## bare, unpassivated NiSi(010) (space group No. 62, Pnma setting, b shortest), surface Ni atom (bonded to 4 Si, and to Se of the adsorbate; 0.2 Å above the adsorbate-free surface's top heavy atom) beside intact adsorbed H2Se, θ = 0.89 nm⁻²
r2SCAN+rVV10 results
remark: the thin slab distorts; the surface is metastable, as it has a lower form; at best metastable, as a reacted form is lower
shortest bond length Ni-Si: 2.25 Å
longest bond length Ni-Si: 2.36 Å
bond length Ni-Se (to the adsorbate): 2.42 Å